Computed values

According to r²SCAN, In2O3 in the Ia-3 structure with 1.04% substitution of O by Br (4.8×10²⁰ cm⁻³) (periodic neutral impurities, r2SCAN lattice of the undoped host, spin-orbit coupling neglected) (remark: the same calculation in HSE06 missed its lab check) has a calculated change in the band gap (undoped host with as many electrons in jellium) of -0.009 eV, a rise of the absorption edge (undoped host with as many electrons in jellium) of 0.846 eV, an optical effective mass (undoped host with as many electrons in jellium) of 0.329 m_e and a unscreened plasma energy (undoped host with as many electrons in jellium) of 1.41 eV.
According to r²SCAN, InSb (F-43m) with Te on 1.56% of the Sb sites (2.3×10²⁰ cm⁻³) (periodic array of neutral dopants, at the undoped r2SCAN+rVV10 lattice, no spin-orbit coupling) (remark: the same calculation in HSE06 missed its lab check) has a calculated change in the band gap (undoped host with as many electrons in jellium) of -0.001 eV.
According to r²SCAN, InGaZnO4 (R3m) with Zr on 4% of the In sites (4.9×10²⁰ cm⁻³) (crystal with Ga and Zn in separate layers, periodic array of neutral dopants, at the undoped r2SCAN lattice, no spin-orbit coupling) (remark: the same calculation in HSE06 missed its lab check) has a calculated change in the band gap (undoped host with as many electrons in jellium) of -0.001 eV, a rise of the absorption edge (undoped host with as many electrons in jellium) of 0.795 eV, an optical effective mass (undoped host with as many electrons in jellium) of 0.354 m_e and a unscreened plasma energy (undoped host with as many electrons in jellium) of 1.38 eV.
According to HSE06 on r2SCAN geometries, GaAlAs2 (P-4m2) doped with zinc to 6.8×10²⁰ cm⁻³ (6.25% of the aluminum sites) (ordered alloy phase, periodic dopants in the neutral charge state, undoped r2SCAN lattice vectors, spin-orbit effects omitted) (remark: this method missed its lab check) has a calculated change in the band gap (undoped host with as many holes in jellium) of -0.014 eV, a rise of the absorption edge (undoped host with as many holes in jellium) of 0.247 eV, an optical effective mass (undoped host with as many holes in jellium) of 0.468 m_e and a unscreened plasma energy (undoped host with as many holes in jellium) of 1.42 eV.
According to r²SCAN, Zn2SnO4 (P4122) with a 3.12% Ce fraction on the Zn sublattice (7.7×10²⁰ cm⁻³) (neutral dopant in a periodic supercell, site coordinated by 4 O, undoped r2SCAN lattice parameters, without SOC) (remark: the same calculation in HSE06 missed its lab check; the relaxation didn't fully converge) has a calculated change in the band gap (undoped host with as many electrons in jellium) of -0.010 eV, a rise of the absorption edge (undoped host with as many electrons in jellium) of 0.955 eV, an optical effective mass (undoped host with as many electrons in jellium) of 0.398 m_e and a unscreened plasma energy (undoped host with as many electrons in jellium) of 1.63 eV.
According to LAK on r2SCAN geometries, cubic BN (F-43m) with O on 6.25% of the N sites (5.3×10²¹ cm⁻³) (periodic array of neutral dopants, at the undoped r2SCAN lattice, no spin-orbit coupling) (remark: the same calculation in HSE06 missed its lab check) has a calculated change in the band gap (undoped host with as many electrons in jellium) of -0.099 eV, an optical effective mass (undoped host with as many electrons in jellium) of 0.482 m_e and a unscreened plasma energy (undoped host with as many electrons in jellium) of 3.90 eV.
According to TASK on r2SCAN geometries, GaAlAs2 in the P-4m2 structure with 12.5% Si occupancy of the Al sublattice (1.4×10²¹ cm⁻³) (ordered alloy phase, periodic dopants in the neutral charge state, undoped r2SCAN lattice vectors, spin-orbit effects omitted) (remark: the same calculation in HSE06 missed its lab check) has a calculated change in the band gap (undoped host with as many electrons in jellium) of -0.034 eV.
According to r²SCAN, cubic ZnS (F-43m) doped with Br on 1.56% of the S sites (4.0×10²⁰ cm⁻³) (periodic neutral impurities, r2SCAN lattice of the undoped host, spin-orbit coupling neglected) (remark: the same calculation in HSE06 missed its lab check) has a calculated change in the band gap (undoped host with as many electrons in jellium) of -0.009 eV, a rise of the absorption edge (undoped host with as many electrons in jellium) of 0.786 eV, an optical effective mass (undoped host with as many electrons in jellium) of 0.359 m_e and a unscreened plasma energy (undoped host with as many electrons in jellium) of 1.24 eV.
According to r²SCAN, cubic BN (F-43m) with S on 6.25% of the N sites (5.3×10²¹ cm⁻³) (periodic array of neutral dopants, at the undoped r2SCAN lattice, no spin-orbit coupling) (remark: the same calculation in HSE06 missed its lab check) has a calculated change in the band gap (undoped host with as many electrons in jellium) of -0.047 eV, an optical effective mass (undoped host with as many electrons in jellium) of 0.478 m_e and a unscreened plasma energy (undoped host with as many electrons in jellium) of 3.91 eV.
According to LAK on r2SCAN geometries, Zn2SnO4 (P4122) with Sb on 12.5% of the Sn sites (1.5×10²¹ cm⁻³) (periodic array of neutral dopants, at the undoped r2SCAN lattice, no spin-orbit coupling) (remark: the same calculation in HSE06 missed its lab check) has a calculated change in the band gap (undoped host with as many electrons in jellium) of -0.008 eV, a rise of the absorption edge (undoped host with as many electrons in jellium) of 1.353 eV, an optical effective mass (undoped host with as many electrons in jellium) of 0.465 m_e and a unscreened plasma energy (undoped host with as many electrons in jellium) of 2.14 eV.
According to TASK on r2SCAN geometries, Si3Ge (P-4m2) doped with zinc to 7.5×10²⁰ cm⁻³ (2.08% of the silicon sites) (ordered alloy, periodic neutral dopants, 2Si+2Ge neighbor site, undoped r2SCAN lattice parameters, site sym. mm2, w/o SOC) (remark: the same calculation in HSE06 missed its lab check; another form is close in energy, and other methods may prefer it) has a calculated change in the band gap (undoped host with as many holes in jellium) of 0.034 eV, an optical effective mass (undoped host with as many holes in jellium) of 0.346 m_e and a unscreened plasma energy (undoped host with as many holes in jellium) of 2.45 eV.
At the r²SCAN level, the F-43m phase of AlP with Be-for-Al substitution at 6.25% of the Al positions (doping level 1.5×10²¹ cm⁻³) (periodic neutral impurities, r2SCAN lattice of the undoped host, spin-orbit coupling neglected) (remark: the same calculation in HSE06 missed its lab check) shows a calculated change in the band gap (undoped host with as many holes in jellium) of 0.053 eV, an optical effective mass (undoped host with as many holes in jellium) of 0.672 m_e and a unscreened plasma energy (undoped host with as many holes in jellium) of 1.77 eV.
According to HSE06 on r2SCAN geometries, the F-43m phase of ZnSe with Na-for-Zn substitution at 6.25% of the Zn positions (doping level 1.4×10²¹ cm⁻³) (periodic neutral impurities, r2SCAN lattice of the undoped host, spin-orbit coupling neglected) (remark: this method missed its lab check) has a calculated change in the band gap (undoped host with as many holes in jellium) of 0.000 eV, a rise of the absorption edge (undoped host with as many holes in jellium) of 0.448 eV, an optical effective mass (undoped host with as many holes in jellium) of 0.691 m_e and a unscreened plasma energy (undoped host with as many holes in jellium) of 1.66 eV.
At the TASK on r2SCAN+rVV10 geometries level, 2H-MoTe2:Ta (P63/mmc, [Ta] = 2.6×10²⁰ cm⁻³, 2% of Mo sites) (layered bulk, periodic dopants (q = 0), undoped r2SCAN+rVV10 cell, w/o SOC) (remark: the same calculation in HSE06 missed its lab check) shows a calculated change in the band gap (undoped host with as many holes in jellium) of 0.002 eV.
According to TASK on r2SCAN geometries, Si3Ge (P-4m2) doped with thallium to 3.8×10²⁰ cm⁻³ (3.12% of the germanium sites) (ordered alloy phase, periodic dopants in the neutral charge state, undoped r2SCAN lattice vectors, spin-orbit effects omitted) (remark: the same calculation in HSE06 missed its lab check) has a calculated change in the band gap (undoped host with as many holes in jellium) of 0.008 eV, an optical effective mass (undoped host with as many holes in jellium) of 0.295 m_e and a unscreened plasma energy (undoped host with as many holes in jellium) of 1.33 eV.
At the HSE06 on r2SCAN geometries level, GaP (F-43m) with Sn on 3.12% of the Ga sites (7.7×10²⁰ cm⁻³) (periodic array of neutral dopants, at the undoped r2SCAN lattice, no spin-orbit coupling) (remark: this method missed its lab check) shows a calculated change in the band gap (undoped host with as many electrons in jellium) of -0.030 eV.
At the LAK on r2SCAN geometries level, MgZnO2 (Pmc21) with Al on 6.25% of the Mg sites (1.3×10²¹ cm⁻³) (ordered alloy, periodic array of neutral dopants, at the undoped r2SCAN lattice, no spin-orbit coupling) (remark: the same calculation in HSE06 missed its lab check) shows a calculated change in the band gap (undoped host with as many electrons in jellium) of -0.011 eV, a rise of the absorption edge (undoped host with as many electrons in jellium) of 1.085 eV, an optical effective mass (undoped host with as many electrons in jellium) of 0.504 m_e and a unscreened plasma energy (undoped host with as many electrons in jellium) of 1.90 eV.
According to r²SCAN, the F-43m phase of InAs with Ca-for-In substitution at 6.25% of the In positions (doping level 1.1×10²¹ cm⁻³) (periodically repeated neutral impurity, at the pure host's r2SCAN+rVV10 lattice constants, SOC not included) (remark: the same calculation in HSE06 missed its lab check) has a calculated change in the band gap (undoped host with as many holes in jellium) of 0.021 eV, a rise of the absorption edge (undoped host with as many holes in jellium) of 0.573 eV, an optical effective mass (undoped host with as many holes in jellium) of 0.504 m_e and a unscreened plasma energy (undoped host with as many holes in jellium) of 1.74 eV.
At the TASK on r2SCAN geometries level, Zn2SnO4 (P4122) with 6.25% Si substitution for Zn (1.5×10²¹ cm⁻³) (ordered array of neutral impurities, 4 nearest-neighbor O, pure host's r2SCAN lattice, local symmetry 2, spin-orbit coupling neglected) (remark: the same calculation in HSE06 missed its lab check; another form is close in energy, and other methods may prefer it) shows a calculated change in the band gap (undoped host with as many electrons in jellium) of -0.104 eV, a rise of the absorption edge (undoped host with as many electrons in jellium) of 1.736 eV, an optical effective mass (undoped host with as many electrons in jellium) of 0.607 m_e and a unscreened plasma energy (undoped host with as many electrons in jellium) of 2.65 eV.
At the TASK on r2SCAN geometries level, ZnO (P63mc) with As on 1.39% of the Zn sites (5.9×10²⁰ cm⁻³) (periodic array of neutral dopants, at the undoped r2SCAN lattice, site symmetry m, no spin-orbit coupling) (remark: the same calculation in HSE06 missed its lab check; another form is close in energy, and other methods may prefer it) shows a calculated change in the band gap (undoped host with as many electrons in jellium) of -0.029 eV, a rise of the absorption edge (undoped host with as many electrons in jellium) of 0.857 eV, an optical effective mass (undoped host with as many electrons in jellium) of 0.397 m_e and a unscreened plasma energy (undoped host with as many electrons in jellium) of 1.43 eV.
At the r²SCAN level, Sb-site-doped InSb (F-43m) with 2.3×10²⁰ S atoms per cm³ (1.56% of that sublattice) (periodically repeated neutral impurity, at the pure host's r2SCAN+rVV10 lattice constants, SOC not included) (remark: the same calculation in HSE06 missed its lab check) shows a calculated change in the band gap (undoped host with as many electrons in jellium) of -0.001 eV.
At the TASK on r2SCAN geometries level, Si3Ge (P-4m2) doped with gallium to 1.9×10²⁰ cm⁻³ (0.521% of the silicon sites) (ordered alloy, periodic neutral dopants, 2Si+2Ge neighbor site, undoped r2SCAN lattice parameters, site sym. mm2, w/o SOC) (remark: the same calculation in HSE06 missed its lab check; another form is close in energy, and other methods may prefer it) shows a calculated change in the band gap (undoped host with as many holes in jellium) of 0.004 eV, an optical effective mass (undoped host with as many holes in jellium) of 0.287 m_e and a unscreened plasma energy (undoped host with as many holes in jellium) of 0.952 eV.
According to TASK on r2SCAN geometries, GaAlAs2 (P-4m2) with Si on 12.5% of the Ga sites (1.4×10²¹ cm⁻³) (ordered alloy, periodic array of neutral dopants, at the undoped r2SCAN lattice, no spin-orbit coupling) (remark: the same calculation in HSE06 missed its lab check) has a calculated change in the band gap (undoped host with as many electrons in jellium) of -0.034 eV.
According to TASK on r2SCAN geometries, tantalum-doped TiO2 in the anatase (I41/amd) structure (Ta on 1.56% of Ti sites, 4.6×10²⁰ Ta atoms per cm³) (periodic neutral impurities, r2SCAN lattice of the undoped host, spin-orbit coupling neglected) (remark: the same calculation in HSE06 missed its lab check) has a calculated change in the band gap (undoped host with as many electrons in jellium) of 0.027 eV, an optical effective mass (undoped host with as many electrons in jellium) of 0.812 m_e and a unscreened plasma energy (undoped host with as many electrons in jellium) of 0.881 eV.